{"compound": "In5GaP4Sb2", "space_group": "C222", "method": "DFT (PBEsol)", "volume [Å³ per atom]": 27.2}
{"compound": "In2N4ZnZr", "space_group": "#82", "method": "r²SCAN+D3(BJ)", "volume [Å³ per atom]": 14.5}
{"compound": "NbTa2W3", "space_group": "#123", "method": "PET-MAD-S 1.6 (machine-learned potential)", "volume [Å³ per atom]": 16.9}
{"compound": "GeIn4Sb2Se", "space_group": "#121", "method": "PBEsol+D3(BJ)", "volume [Å³ per atom]": 31.5}
{"compound": "Cl6CsSb", "space_group": "#148", "method": "hybrid DFT (HSE06)", "volume [Å³ per atom]": 33.6}
{"compound": "BiCa2Cs2Sb", "space_group": "#99", "method": "HISS+SOC", "volume [Å³ per atom]": 44.6}
{"compound": "CaMnRhSi2", "space_group": "#119", "method": "optB88-vdW", "volume [Å³ per atom]": 16.6}
{"compound": "GaPtZr", "space_group": "#194", "method": "rev-vdW-DF2", "volume [Å³ per atom]": 17.3}
{"compound": "KCd2InSe4", "space_group": "I-42m", "method": "MACE-MPA-0 (machine-learned potential)", "volume [Å³ per atom]": 32.7}
{"compound": "AgBaO2", "space_group": "#123", "method": "DFT (LDA)", "volume [Å³ per atom]": 15.7}
{"compound": "Ba2GeO4", "space_group": "#70", "method": "hybrid DFT (HSE06)", "volume [Å³ per atom]": 18.5}
{"compound": "Ag2Al2SSe3", "space_group": "C2", "method": "DFT (PBEsol)", "volume [Å³ per atom]": 23.1}
{"compound": "Ca3Al2Te6", "space_group": "R3", "system": "-2% biaxial strain in the (0001) plane", "method": "PBEsol+D3", "volume [Å³ per atom]": 34.3}
{"compound": "AgMgPdY", "space_group": "#216", "method": "SG4", "volume [Å³ per atom]": 19.5}
{"compound": "CoGaNiTi", "space_group": "#119", "system": "at 4 gigapascals", "method": "PET-OMat-S (machine-learned potential)", "volume [Å³ per atom]": 12.3}
{"compound": "Pt3Ru5", "space_group": "#38", "method": "r²SCAN+SOC", "volume [Å³ per atom]": 14.2}
{"compound": "AgNaSe", "space_group": "#216", "method": "hybrid DFT (HSE06)", "volume [Å³ per atom]": 23.2}
{"compound": "BaGa2O6Pb", "space_group": "#148", "method": "hybrid DFT (HSE06)", "volume [Å³ per atom]": 15.5}
{"compound": "BaP2Pd", "space_group": "#63", "method": "DFT (PBEsol)", "volume [Å³ per atom]": 20.3}
{"compound": "BeCdMg2S4", "space_group": "#160", "method": "DFT (PBEsol)", "volume [Å³ per atom]": 20.9}
{"compound": "Hg2MgS6Zn3", "space_group": "#8", "method": "DFT (PBEsol)", "volume [Å³ per atom]": 21.7}
{"compound": "H2PdRb2", "space_group": "#139", "method": "hybrid DFT (HSE06)", "volume [Å³ per atom]": 24.3}
{"compound": "Pb2S3", "space_group": "#166", "method": "DFT (LDA)", "volume [Å³ per atom]": 23.0}
{"compound": "CFe2Ga2Y", "space_group": "#123", "system": "biaxially strained by +3% in the (001) plane", "method": "optB88-vdW", "volume [Å³ per atom]": 14.2}